Within HISS, interstitial H in amorphous In-Ga-Zn oxide (In:Ga:Zn = 2:1:3) (162-atom sample no. 7, Fermi level at the conduction band minimum, against ½H2) (remark: a learned potential made the glass; the activation energy is too high, to judge by measurements; the highest saddle's energy is only estimated) is found to have an E_f + Em (lowest formation energy, long-range migration barrier), q = +1 of 0.55 eV.

hydrogen interstitial (H_i) in amorphous In-Zn oxide with In:Zn = 2:1 (number of atoms: 168, sample index: 8, Fermi level: CBM, reference: ½H2) was studied in DD-PBE0 (remark: a learned potential made the glass; the activation energy is too high, to judge by measurements; corrected for the glass's own relaxation), where its E_f + Em (lowest formation energy, long-range migration barrier), q = +1 equals 0.05 eV.

Within HISS, H interstitial in amorphous In-Ga-Zn-O (In:Ga:Zn = 4:1:1) (number of atoms: 174, sample index: 6, Fermi level: CBM, reference: ½H2) (remark: a learned potential made the glass; the activation energy is too high, to judge by measurements; the highest saddle's energy is only estimated) is found to have an E_f + Em (lowest formation energy, long-range migration barrier), q = +1 of 0.28 eV.

an O vacancy in amorphous InGaZnO4 (cooled at 270 K/ps) (168-atom sample no. 5, Fermi level at the conduction band minimum, against ½O2) was studied in DD-PBE0 (remark: a learned potential made the glass; not checked against measurements; corrected for the glass's own relaxation; a lower path may be missing), where its E_f + Em (lowest formation energy, long-range migration barrier), q = +2 equals 4.33 eV.

Within hybrid DFT (HSE06), O vacancy in amorphous In–Zn–O with a cation ratio In:Zn of 1:2 (number of atoms: 156, sample index: 6, Fermi level: CBM, reference: ½O2) (remark: a learned potential made the glass; not checked against measurements; the highest saddle's energy is only estimated) is found to have an E_f + Em (lowest formation energy, long-range migration barrier), q = +2 of 3.42 eV.

H interstitial in amorphous In-Ga-Zn-O (In:Ga:Zn = 2:3:1) (number of atoms: 174, sample index: 5, Fermi level: CBM, reference: ½H2) was studied in DD-PBE0 (remark: a learned potential made the glass; the activation energy is too high, to judge by measurements), where its E_f + Em (lowest formation energy, long-range migration barrier), q = +1 equals 0.88 eV.

interstitial H in amorphous In-Ga-Zn oxide (In:Ga:Zn = 2:1:1) (171-atom sample no. 3, Fermi level at the conduction band minimum, against ½H2) was studied in HISS (remark: a learned potential made the glass; the activation energy is too high, to judge by measurements; the highest saddle's energy is only estimated), where its E_f + Em (lowest formation energy, long-range migration barrier), q = +1 equals 0.67 eV.

interstitial H in amorphous In-Ga-Zn oxide (In:Ga:Zn = 3:1:2) (168-atom sample no. 6, Fermi level at the conduction band minimum, against ½H2) was studied in DFT (r2SCAN) (remark: a learned potential made the glass; the activation energy is too high, to judge by measurements; the highest saddle's energy is only estimated; corrected for the glass's own relaxation), where its E_f + Em (lowest formation energy, long-range migration barrier), q = +1 equals -0.20 eV.

O vacancy in amorphous Ga–Zn–O with a cation ratio Ga:Zn of 1:2 (number of atoms: 156, sample index: 7, Fermi level: CBM, reference: ½O2) was studied in HISS (remark: a learned potential made the glass; not checked against measurements; corrected for the glass's own relaxation), where its E_f + Em (lowest formation energy, long-range migration barrier), q = +2 equals 5.66 eV.

H interstitial in amorphous In-Ga-Zn-O (In:Ga:Zn = 3:2:1) (number of atoms: 174, sample index: 1, Fermi level: CBM, reference: ½H2) was studied in DD-PBE0 (remark: a learned potential made the glass; the activation energy is too high, to judge by measurements), where its E_f + Em (lowest formation energy, long-range migration barrier), q = +1 equals 0.50 eV.

O vacancy in amorphous Ga–Zn–O with a cation ratio Ga:Zn of 1:1 (number of atoms: 162, sample index: 3, Fermi level: CBM, reference: ½O2) was studied in DFT (r2SCAN) (remark: a learned potential made the glass; not checked against measurements), where its E_f + Em (lowest formation energy, long-range migration barrier), q = +2 equals 4.42 eV.

Within DD-PBE0, hydrogen interstitial (H_i) in amorphous In-Ga oxide with In:Ga = 3:1 (number of atoms: 180, sample index: 2, Fermi level: CBM, reference: ½H2) (remark: a learned potential made the glass; the activation energy is too high, to judge by measurements) is found to have an E_f + Em (lowest formation energy, long-range migration barrier), q = +1 of 0.18 eV.

oxygen vacancy in 1:1:4 amorphous In-Ga-Zn oxide (In:Ga:Zn cation ratio) (number of atoms: 156, sample index: 6, Fermi level: CBM, reference: ½O2) was studied in DD-PBE0 (remark: a learned potential made the glass; not checked against measurements; corrected for the glass's own relaxation), where its E_f + Em (lowest formation energy, long-range migration barrier), q = +2 equals 4.70 eV.

oxygen vacancy in 10:1:1 amorphous In-Ga-Zn oxide (In:Ga:Zn cation ratio) (mean across samples, EF at CBM, reservoir ½O2) was studied in HISS (remark: a learned potential made the glass; not checked against measurements), where its E_f + Em (lowest formation energy, long-range migration barrier), q = +2 equals 3.42 eV.

Within HSE06 (relaxed in HSE06), O vacancy in amorphous Ga–Zn–O with a cation ratio Ga:Zn of 1:5 (number of atoms: 150, sample index: 5, Fermi level: CBM, reference: ½O2) (remark: a learned potential made the glass; not checked against measurements) is found to have an E_f + Em (lowest formation energy, long-range migration barrier), q = +2 of 4.63 eV.

O vacancy in amorphous Ga–Zn–O with a cation ratio Ga:Zn of 5:1 (mean across samples, EF at CBM, reservoir ½O2) was studied in HISS (remark: a learned potential made the glass; not checked against measurements), where its E_f + Em (lowest formation energy, long-range migration barrier), q = +2 equals 6.16 eV.